DFT results

Task: estimate the r2SCAN+rVV10 result for the Br_Se defect (site 1 of 3) in ordered PtS₀.₅Se₁.₅ (P3m1, #156) (16.7% Br).
Answer: electronic density of states near the Fermi level (within about 0.4 eV) 0.334 states/eV per atom

Q: What does optPBE-vdW give for the Sc₅RuAl₄ (110) surface (P4/mmm, #123) (7.0 Å film)?
A: The workfunction is 4.12 eV.